Relaxed structures from a DFT study of Pd on Ge's site at the Lomer edge dislocation in Ge (Fd-3m)

They can include metastable forms and reference structures, such as a clean host or a free molecule. Learned potentials proposed many of the starting structures, and made any amorphous part.

The defect in the dipole's cell (Ge559Pd), relaxed in r2SCAN:
560
Lattice="19.962 -20.1924 -2.0262 19.9653 20.1924 1.9898 0 0 16.0607" pbc="T T T"
Ge 20.047 -18.036 -0.018
Ge 18.167 -16.552 -0.018
Ge 22.152 -16.59 -0.021
Ge 20.491 -12.268 -0.019
Ge 24.502 -12.267 -0.023
Ge 16.59 -12.208 -0.015
Ge 12.658 -12.093 -0.013
Ge 14.661 -10.768 -0.014
Ge 18.563 -10.787 -0.016
Ge 22.5 -10.816 -0.022
Ge 26.57 -10.842 -0.025
Ge 8.648 -6.776 -0.008
Ge 12.64 -6.778 -0.012
Ge 16.521 -6.607 -0.015
Ge 20.402 -6.475 -0.02
Ge 24.441 -6.435 -0.024
Ge 28.573 -6.301 -0.027
Ge 32.672 -6.319 -0.03
Ge 10.644 -5.478 -0.01
Ge 6.784 -5.268 -0.007
Ge 14.506 -5.269 -0.012
Ge 18.356 -5.053 -0.018
Ge 22.347 -5.016 -0.022
Ge 34.825 -4.959 -0.031
Ge 26.416 -4.942 -0.025
Ge 30.638 -4.784 -0.029
Ge 9.4 -1.313 -0.009
Ge 11.892 -1.314 -0.01
Ge 5.638 -0.823 -0.004
Ge 15.651 -0.821 -0.015
Ge 1.609 -0.747 -0.002
Ge 19.685 -0.732 -0.018
Ge 27.798 -0.658 -0.031
Ge 37.498 -0.694 -0.035
Ge 33.393 -0.56 -0.031
Ge 23.792 -0.519 -0.012
Ge 25.02 2.203 1.866
Ge 28.82 2.559 1.943
Ge 26.787 3.83 1.934
Ge 19.684 -19.444 1.99
Ge 22.334 -15.155 1.987
Ge 18.354 -15.133 1.99
Ge 20.393 -13.697 1.988
Ge 24.424 -13.735 1.984
Ge 16.517 -13.581 1.993
Ge 10.642 -9.436 1.998
Ge 14.663 -9.427 1.994
Ge 18.566 -9.39 1.991
Ge 22.504 -9.36 1.984
Ge 26.575 -9.336 1.982
Ge 30.612 -9.334 1.98
Ge 8.631 -8.108 2
Ge 12.656 -8.11 1.997
Ge 16.588 -7.979 1.993
Ge 20.495 -7.907 1.987
Ge 24.506 -7.909 1.981
Ge 28.59 -7.822 1.98
Ge 10.646 -4.177 1.998
Ge 6.872 -3.907 2
Ge 14.419 -3.909 1.996
Ge 18.174 -3.634 1.987
Ge 22.181 -3.543 1.955
Ge 26.323 -3.475 1.983
Ge 34.963 -3.496 1.977
Ge 30.653 -3.272 1.999
Ge 8.874 -2.601 1.998
Ge 12.418 -2.602 1.998
Ge 5.195 -2.221 2.004
Ge 16.095 -2.219 1.993
Ge 20.05 -2.14 1.986
Ge 24.131 -2.056 1.965
Ge 37.156 -2.113 1.973
Ge 28.342 -2.003 1.954
Ge 32.993 -1.98 1.977
Ge 8.273 1.971 2.001
Ge 13.007 1.971 1.995
Ge 4.105 2.113 2.006
Ge 17.167 2.118 1.992
Ge 21.168 2.185 1.985
Ge 36.057 2.218 1.973
Ge 32.372 2.599 1.974
Ge 10.638 3.241 1.998
Ge 6.302 3.497 2.001
Ge 14.973 3.499 1.995
Ge 19.071 3.616 1.994
Ge 23.031 3.687 1.995
Ge 34.377 3.902 1.977
Ge 30.579 4.152 1.969
Ge 8.62 7.831 1.999
Ge 12.669 7.828 1.997
Ge 16.748 7.924 1.994
Ge 20.753 7.932 1.989
Ge 24.663 7.979 1.979
Ge 28.592 8.097 1.981
Ge 10.646 9.337 1.998
Ge 14.682 9.345 1.996
Ge 18.746 9.378 1.994
Ge 22.691 9.399 1.986
Ge 26.59 9.422 1.983
Ge 30.607 9.42 1.98
Ge 24.738 13.581 1.984
Ge 16.834 13.739 1.994
Ge 20.864 13.699 1.989
Ge 22.902 15.133 1.988
Ge 18.924 15.158 1.991
Ge 27.848 -0.577 3.946
Ge 25.607 0.823 3.919
Ge 20.048 -18.035 3.998
Ge 18.169 -16.55 3.998
Ge 22.152 -16.59 3.995
Ge 20.491 -12.268 3.996
Ge 24.501 -12.266 3.992
Ge 16.589 -12.209 4
Ge 12.655 -12.098 3.999
Ge 14.659 -10.77 3.999
Ge 18.562 -10.788 3.998
Ge 22.5 -10.814 3.992
Ge 26.569 -10.842 3.989
Ge 8.648 -6.778 4.007
Ge 12.639 -6.781 4.006
Ge 16.522 -6.608 4
Ge 20.41 -6.462 3.982
Ge 24.436 -6.439 3.986
Ge 28.571 -6.306 3.99
Ge 32.677 -6.324 3.995
Ge 10.645 -5.478 4.006
Ge 6.785 -5.268 4.008
Ge 14.506 -5.271 4.005
Ge 18.357 -5.049 3.996
Ge 22.359 -4.995 3.976
Ge 26.412 -4.951 3.985
Ge 34.825 -4.958 3.984
Ge 30.639 -4.798 3.994
Ge 9.398 -1.313 4.006
Ge 11.89 -1.314 4.005
Ge 5.637 -0.822 4.011
Ge 15.648 -0.821 4
Ge 1.606 -0.746 4.014
Ge 19.684 -0.737 3.996
Ge 23.729 -0.683 3.992
Ge 37.494 -0.692 3.98
Ge 33.389 -0.555 3.982
Ge 7.865 0.555 4.009
Ge 13.419 0.555 4.002
Ge 3.761 0.694 4.013
Ge 17.522 0.698 3.997
Ge 21.565 0.761 3.983
Ge 35.616 0.821 3.982
Ge 29.357 1.309 3.975
Ge 31.851 1.31 3.982
Ge 10.642 4.777 4.006
Ge 6.434 4.96 4.009
Ge 14.848 4.96 4.003
Ge 18.904 5.044 4.001
Ge 22.874 5.083 4.006
Ge 26.723 5.222 3.961
Ge 34.471 5.265 3.984
Ge 30.603 5.459 3.975
Ge 8.591 6.311 4.007
Ge 12.692 6.31 4.005
Ge 16.817 6.459 4.003
Ge 20.837 6.51 4.001
Ge 24.733 6.601 3.983
Ge 28.594 6.74 3.97
Ge 32.599 6.764 3.98
Ge 14.688 10.846 4.004
Ge 18.753 10.827 4.001
Ge 22.695 10.793 3.993
Ge 26.592 10.763 3.99
Ge 24.668 12.21 3.992
Ge 16.754 12.275 4.003
Ge 20.766 12.272 3.997
Ge 12.679 12.361 4.006
Ge 19.108 16.592 3.999
Ge 23.088 16.551 3.996
Ge 21.211 18.037 3.996
Ge 19.685 -19.444 6.005
Ge 22.335 -15.155 6.003
Ge 18.356 -15.132 6.006
Ge 20.394 -13.695 6.004
Ge 24.424 -13.734 5.999
Ge 16.52 -13.579 6.01
Ge 10.634 -9.451 6.013
Ge 14.661 -9.431 6.008
Ge 18.568 -9.385 6.001
Ge 22.502 -9.359 5.999
Ge 26.572 -9.337 5.997
Ge 30.612 -9.335 5.996
Ge 8.633 -8.11 6.014
Ge 12.65 -8.119 6.011
Ge 16.587 -7.979 6.007
Ge 20.499 -7.898 5.995
Ge 24.503 -7.909 5.997
Ge 28.587 -7.824 5.996
Ge 10.644 -4.176 6.013
Ge 6.871 -3.906 6.015
Ge 14.419 -3.907 6.011
Ge 18.173 -3.634 6.004
Ge 22.16 -3.585 5.997
Ge 26.277 -3.492 5.994
Ge 34.953 -3.494 5.991
Ge 30.617 -3.246 5.989
Ge 8.873 -2.601 6.013
Ge 12.417 -2.602 6.013
Ge 5.194 -2.22 6.019
Ge 16.095 -2.218 6.008
Ge 20.049 -2.146 6.003
Ge 24.081 -2.103 6.003
Ge 37.15 -2.11 5.987
Ge 28.243 -1.965 5.984
Ge 32.981 -1.971 5.99
Ge 8.274 1.971 6.017
Ge 13.011 1.971 6.01
Ge 4.106 2.113 6.021
Ge 17.18 2.114 6.005
Ge 21.199 2.158 5.998
Ge 25.15 2.223 5.97
Ge 36.061 2.22 5.989
Ge 28.834 2.592 5.987
Ge 32.38 2.597 5.992
Ge 10.641 3.241 6.013
Ge 6.302 3.497 6.016
Ge 14.981 3.496 6.01
Ge 19.094 3.604 6.004
Ge 23.075 3.645 5.995
Ge 26.831 3.896 5.992
Ge 34.382 3.904 5.992
Ge 30.604 4.169 5.991
Ge 8.62 7.831 6.015
Ge 12.67 7.828 6.013
Ge 16.749 7.922 6.011
Ge 20.757 7.928 6.007
Ge 24.669 7.974 5.995
Ge 28.583 8.077 5.986
Ge 10.646 9.337 6.014
Ge 14.683 9.345 6.012
Ge 18.747 9.377 6.01
Ge 22.694 9.395 5.999
Ge 26.593 9.419 5.996
Ge 30.6 9.408 5.988
Ge 24.739 13.58 6
Ge 16.833 13.741 6.01
Ge 20.865 13.699 6.006
Ge 22.903 15.133 6.003
Ge 18.925 15.158 6.006
Ge 20.048 -18.035 8.013
Ge 22.152 -16.59 8.01
Ge 18.17 -16.55 8.013
Ge 20.49 -12.266 8.012
Ge 24.5 -12.265 8.007
Ge 16.594 -12.203 8.016
Ge 12.657 -12.097 8.022
Ge 14.66 -10.768 8.019
Ge 18.568 -10.777 8.014
Ge 22.499 -10.812 8.009
Ge 26.568 -10.842 8.005
Ge 8.648 -6.778 8.022
Ge 12.638 -6.781 8.016
Ge 16.52 -6.608 8.016
Ge 20.399 -6.479 8.01
Ge 24.431 -6.444 8.006
Ge 28.563 -6.305 8.004
Ge 32.664 -6.31 8.001
Ge 10.644 -5.479 8.02
Ge 6.784 -5.269 8.022
Ge 14.504 -5.271 8.017
Ge 18.355 -5.052 8.013
Ge 22.342 -5.021 8.01
Ge 26.405 -4.951 8.006
Ge 34.819 -4.955 7.998
Ge 30.614 -4.773 8.002
Ge 9.399 -1.313 8.021
Ge 11.891 -1.314 8.02
Ge 5.637 -0.823 8.027
Ge 15.65 -0.821 8.015
Ge 1.606 -0.747 8.028
Ge 19.686 -0.741 8.013
Ge 23.729 -0.683 8.008
Ge 37.495 -0.692 7.995
Ge 27.837 -0.561 8.004
Ge 33.389 -0.555 7.999
Ge 7.865 0.554 8.024
Ge 13.421 0.555 8.017
Ge 3.761 0.694 8.028
Ge 17.526 0.696 8.013
Ge 21.568 0.756 8.01
Ge 25.61 0.821 8.006
Ge 35.617 0.823 7.997
Ge 29.362 1.312 8.001
Ge 31.856 1.312 8.002
Ge 10.643 4.777 8.021
Ge 6.435 4.96 8.024
Ge 14.852 4.958 8.017
Ge 18.915 5.035 8.012
Ge 22.896 5.059 8.007
Ge 26.741 5.258 8.006
Ge 34.474 5.266 8.001
Ge 30.611 5.467 8.002
Ge 8.591 6.311 8.022
Ge 12.694 6.308 8.019
Ge 16.825 6.452 8.015
Ge 20.854 6.494 8.011
Ge 24.735 6.606 8.007
Ge 28.611 6.761 8.006
Ge 32.606 6.769 8
Ge 14.689 10.844 8.022
Ge 18.753 10.828 8.015
Ge 22.699 10.788 8.008
Ge 26.595 10.758 8.006
Ge 24.67 12.207 8.007
Ge 16.753 12.276 8.017
Ge 20.769 12.27 8.011
Ge 12.681 12.358 8.025
Ge 19.104 16.593 8.014
Ge 23.086 16.551 8.01
Ge 21.208 18.037 8.011
Ge 19.685 -19.445 10.02
Ge 22.334 -15.155 10.018
Ge 18.355 -15.132 10.021
Ge 20.393 -13.696 10.019
Ge 24.424 -13.734 10.014
Ge 16.52 -13.578 10.022
Ge 10.643 -9.435 10.029
Ge 14.664 -9.426 10.025
Ge 18.57 -9.383 10.027
Ge 22.503 -9.359 10.018
Ge 26.573 -9.337 10.013
Ge 30.612 -9.335 10.008
Ge 8.631 -8.108 10.03
Ge 12.656 -8.108 10.026
Ge 16.589 -7.976 10.025
Ge 20.501 -7.897 10.027
Ge 24.504 -7.908 10.017
Ge 28.588 -7.824 10.012
Ge 10.645 -4.177 10.027
Ge 6.872 -3.907 10.029
Ge 14.419 -3.908 10.024
Ge 18.174 -3.634 10.021
Ge 22.162 -3.583 10.019
Ge 26.279 -3.491 10.016
Ge 34.954 -3.495 10.007
Ge 30.618 -3.245 10.014
Ge 8.873 -2.601 10.028
Ge 12.417 -2.603 10.027
Ge 5.194 -2.221 10.033
Ge 16.095 -2.219 10.022
Ge 20.05 -2.145 10.023
Ge 24.083 -2.101 10.017
Ge 37.151 -2.111 10.003
Ge 28.244 -1.964 10.025
Ge 32.982 -1.971 10.008
Ge 8.274 1.971 10.032
Ge 13.012 1.971 10.025
Ge 4.106 2.113 10.036
Ge 17.181 2.114 10.021
Ge 21.201 2.16 10.02
Ge 25.153 2.224 10.039
Ge 36.062 2.22 10.005
Ge 28.836 2.591 10.015
Ge 32.381 2.597 10.014
Ge 10.641 3.24 10.028
Ge 6.302 3.497 10.032
Ge 14.982 3.495 10.025
Ge 19.095 3.604 10.022
Ge 23.079 3.645 10.021
Ge 26.834 3.897 10.021
Ge 34.383 3.904 10.009
Ge 30.605 4.168 10.012
Ge 8.619 7.83 10.03
Ge 12.67 7.827 10.027
Ge 16.753 7.919 10.021
Ge 20.758 7.927 10.013
Ge 24.669 7.974 10.018
Ge 28.585 8.078 10.025
Ge 10.646 9.335 10.028
Ge 14.687 9.338 10.024
Ge 18.749 9.375 10.018
Ge 22.695 9.394 10.017
Ge 26.594 9.419 10.016
Ge 30.602 9.41 10.018
Ge 24.739 13.58 10.013
Ge 16.83 13.742 10.024
Ge 20.863 13.699 10.019
Ge 22.902 15.132 10.017
Ge 18.922 15.158 10.02
Ge 20.048 -18.036 12.028
Ge 18.168 -16.551 12.028
Ge 22.152 -16.59 12.024
Ge 20.491 -12.267 12.027
Ge 24.501 -12.266 12.022
Ge 16.59 -12.208 12.031
Ge 12.657 -12.093 12.035
Ge 14.661 -10.768 12.032
Ge 18.563 -10.787 12.03
Ge 22.5 -10.814 12.025
Ge 26.569 -10.842 12.021
Ge 8.649 -6.777 12.038
Ge 12.643 -6.776 12.034
Ge 16.524 -6.605 12.033
Ge 20.414 -6.46 12.04
Ge 24.437 -6.438 12.027
Ge 28.572 -6.305 12.018
Ge 32.678 -6.326 12.006
Ge 10.645 -5.478 12.035
Ge 6.784 -5.268 12.038
Ge 14.508 -5.268 12.034
Ge 18.359 -5.049 12.031
Ge 22.361 -4.992 12.043
Ge 34.825 -4.959 12.013
Ge 26.412 -4.949 12.026
Ge 30.64 -4.799 12.009
Ge 9.399 -1.313 12.036
Ge 11.891 -1.314 12.035
Ge 5.638 -0.823 12.041
Ge 15.65 -0.821 12.029
Ge 1.607 -0.747 12.043
Ge 19.687 -0.735 12.029
Ge 23.736 -0.675 12.025
Ge 37.496 -0.693 12.01
Ge 33.391 -0.555 12.016
Ge 7.865 0.554 12.039
Ge 13.421 0.555 12.033
Ge 3.762 0.694 12.043
Ge 17.524 0.698 12.03
Ge 21.568 0.764 12.036
Ge 35.617 0.821 12.012
Ge 29.361 1.308 12.026
Ge 31.854 1.311 12.023
Ge 10.642 4.777 12.036
Ge 6.434 4.96 12.039
Ge 14.849 4.959 12.031
Ge 18.906 5.044 12.024
Ge 22.878 5.081 12.01
Ge 26.728 5.224 12.049
Ge 34.474 5.267 12.016
Ge 30.605 5.458 12.028
Ge 8.591 6.311 12.037
Ge 12.692 6.308 12.034
Ge 16.819 6.457 12.029
Ge 20.842 6.507 12.021
Ge 24.737 6.601 12.03
Ge 28.599 6.742 12.04
Ge 32.6 6.764 12.02
Ge 14.69 10.842 12.028
Ge 18.754 10.825 12.027
Ge 22.696 10.793 12.023
Ge 26.593 10.762 12.022
Ge 24.668 12.21 12.021
Ge 16.754 12.274 12.029
Ge 20.766 12.272 12.025
Ge 12.681 12.357 12.028
Ge 19.105 16.592 12.029
Ge 23.086 16.55 12.025
Ge 21.209 18.037 12.025
Ge 27.85 -0.576 12.061
Ge 25.615 0.832 12.098
Ge 19.686 -19.445 14.035
Ge 22.335 -15.156 14.033
Ge 18.355 -15.133 14.036
Ge 20.393 -13.697 14.034
Ge 24.424 -13.735 14.03
Ge 16.519 -13.581 14.039
Ge 10.642 -9.435 14.043
Ge 14.663 -9.427 14.039
Ge 18.566 -9.39 14.037
Ge 22.505 -9.36 14.032
Ge 26.575 -9.336 14.028
Ge 30.612 -9.334 14.025
Ge 8.631 -8.107 14.045
Ge 12.655 -8.109 14.041
Ge 16.588 -7.979 14.039
Ge 20.496 -7.907 14.036
Ge 24.506 -7.909 14.032
Ge 28.59 -7.822 14.028
Ge 10.646 -4.176 14.043
Ge 6.872 -3.906 14.045
Ge 14.422 -3.906 14.042
Ge 18.177 -3.631 14.038
Ge 26.326 -3.472 14.028
Ge 34.965 -3.498 14.021
Ge 30.658 -3.275 14.003
Ge 8.874 -2.601 14.043
Ge 12.418 -2.603 14.042
Ge 5.195 -2.221 14.049
Ge 16.098 -2.217 14.038
Ge 20.052 -2.139 14.039
Ge 37.156 -2.113 14.017
Ge 32.996 -1.98 14.02
Ge 8.273 1.971 14.047
Ge 13.007 1.971 14.04
Ge 17.169 2.118 14.036
Ge 21.178 2.189 14.033
Ge 36.059 2.218 14.021
Ge 32.378 2.599 14.032
Ge 10.638 3.24 14.043
Ge 6.302 3.497 14.047
Ge 14.974 3.498 14.04
Ge 19.075 3.615 14.032
Ge 23.052 3.68 14.021
Ge 34.381 3.904 14.022
Ge 30.586 4.154 14.035
Ge 8.62 7.831 14.045
Ge 12.669 7.828 14.041
Ge 16.748 7.923 14.037
Ge 20.754 7.931 14.03
Ge 24.664 7.979 14.033
Ge 28.592 8.096 14.03
Ge 10.646 9.337 14.043
Ge 14.682 9.344 14.039
Ge 18.746 9.377 14.035
Ge 22.691 9.399 14.03
Ge 26.59 9.422 14.03
Ge 30.607 9.42 14.026
Ge 24.739 13.581 14.029
Ge 16.834 13.739 14.038
Ge 20.864 13.699 14.034
Ge 22.902 15.133 14.032
Ge 18.924 15.158 14.036
Ge 22.188 -3.537 14.064
Ge 24.137 -2.045 14.057
Ge 28.347 -2.004 14.05
Ge 4.105 2.112 14.051
Ge 28.828 2.561 14.057
Ge 26.8 3.837 14.076
Ge 25.048 2.201 14.158
Ge 13.42 0.556 16.047
Ge 17.522 0.704 16.044
Ge 21.555 0.788 16.04
Ge 35.619 0.817 16.027
Ge 29.352 1.21 16.031
Ge 31.854 1.301 16.033
Ge 14.846 4.961 16.047
Ge 18.902 5.046 16.042
Ge 22.863 5.083 16.035
Ge 26.742 5.262 16.036
Ge 34.473 5.265 16.031
Ge 30.607 5.468 16.033
Ge 12.69 6.31 16.05
Ge 16.816 6.46 16.046
Ge 20.836 6.513 16.041
Ge 24.727 6.603 16.037
Ge 28.61 6.766 16.036
Ge 32.604 6.767 16.031
Ge 14.688 10.845 16.047
Ge 18.753 10.826 16.044
Ge 22.694 10.793 16.038
Ge 26.592 10.764 16.037
Ge 24.667 12.21 16.037
Ge 16.754 12.274 16.046
Ge 20.766 12.272 16.041
Ge 12.679 12.36 16.049
Ge 19.109 16.591 16.044
Ge 23.088 16.55 16.041
Ge 21.211 18.037 16.041
Ge 7.865 0.554 16.055
Ge 3.762 0.694 16.059
Pd 25.758 0.825 16.055
Ge 10.641 4.777 16.05
Ge 6.434 4.96 16.054
Ge 8.591 6.311 16.052
